compound & symmetry & system & measured & functional & remark & result \\
\hline
tetragonal AlTaO$_4$ & I4$_1$md, no. 109 & - & - & PBE & doubtful & conduction-band effective mass 1.20 m₀ \\
orthorhombic Nb$_2$O$_5$(0 1 0) surface & Pmmn, no. 59 & film thickness 19.3 Å & Nb2O5 (phase not stated): electron affinity 4.25 eV & LDA & - & electron affinity (EA) 4.9 eV \\
hexagonal TaMoS$_2$Te$_2$ & P-6m2, no. 187 & neutral Mo$_{\mathrm{i}}$ center, pure-element reservoirs, 24-atom supercell & - & r2SCAN & doubtful: it includes the strain energy of another functional's geometry & ΔE$_f$ 1.8 eV \\
tetragonal Hf$_3$TiO$_8$ & I-42m, no. 121 & neutral H$_{\mathrm{i}}$ center, 24-atom supercell & - & TPSS & - & net spin magnetization integrated over the cell 1 μ_B; largest single-site spin moment (m$_{max}$) 0.592 μ_B \\
cubic Ge & Ia-3, no. 206 & - & - & rSCAN & - & near-Fermi-level density of states (DOS, window half-width ≈ 0.2 eV) 0.154 states/eV per atom \\
RuCuAl4 & I422 & - & - & PBE & - & V/N 16 Å^3/atom \\
MgMn4O6 & P-1 & Ru substituting for Mn (site 1 of 2), 1 in 12 & - & PBEsol & - & net spin magnetization integrated over the cell 1 μ_B; largest single-site spin moment (m$_{max}$) 3.649 μ_B \\
MgZn3O4 & Pm-3m & - & - & PBEsol & - & highest phonon frequency at q = 0 for the cell used in the calculation 474.6 cm⁻¹; mixing enthalpy with respect to Fm-3m ZnO and Fm-3m MgO -6.228 meV/atom \\
Si2CGe & Pmn21 & (100) surface, 6.7 Å film & - & PBEsol & - & surface energy per unit area 1.2 J/m^2 \\
Zn2SeTe & P3m1 & (11-20) surface, 6.2 Å film & - & HSE06 & - & ionisation energy 6.2 eV \\
Al5PAs4 & I-4m2 & (100) surface, 8.0 Å film & - & PBEsol & - & electron affinity (EA) 4.4 eV \\
YAlO3 & R-3c & (11-20) surface, 7.9 Å film & - & PBEsol & - & ⟨d$_{NN}$⟩ 1.930 Å; film thickness t from the outermost nuclear positions 7.139 Å; min. internuclear distance 1.824 Å \\